Computed values

[TASK] NiAs-type MgTe in P6_3/mmc, +4.5% biaxial (0001) strain at constant perpendicular cell length: average electron effective mass = 0.32 m₀
[RPA@r2SCAN] monoclinic Cu5Ge in C2/m: ΔE_f = 0.0 eV per atom
[DFT-r2SCAN] Tl2BiO5 in C2/c, -2.25% uniaxial strain along [100], other dimensions held: average distance from each atom to its closest neighbor = 2.175 Å, d_min(O–first shell) = 2.143 Å, longest center-to-vertex distance in the O coordination polyhedron = 2.538 Å
[PET-OMat-S (machine-learned potential)] trigonal Sn3Ge2C7 in P3m1: elastic constant C11 = -325.3 GPa, elastic constant C12 = 641.7 GPa, elastic constant C13 = 52.26 GPa, elastic constant C33 = 347.6 GPa, elastic constant C44 = -15.47 GPa
[DFT-PBEsol] TiCoFe4 in F-43m: density of electronic states g(E) within roughly 0.2 eV on either side of the Fermi level = 1.378 states/eV per atom, spin polarization around the Fermi energy = -36.54 %, highest spin moment of any atom = 1.694 Bohr magnetons
[PET-OMat-S (machine-learned potential)] monoclinic SnPb2STe2 in C2/c: volume per atom = 32 A^3/atom
[AM05] trigonal Nb3TiSi2Sn2 in P-3m1, P-3m1-type order, 5% pairs of dissimilar atoms: density of electronic states g(E) within roughly 0.4 eV on either side of the Fermi level = 0.509 states/eV per atom
[DFT-HSE06] orthorhombic Mg2LaNi in Cmcm (remark: doubtful: it includes the strain energy of another functional's geometry): ΔE_f = -0.3 eV per atom